First-principles data

LDA (VWN) predicts that orthorhombic Cu5Al3 (Cmmm, #65) has a theoretical energy band gap of 0.00 eV.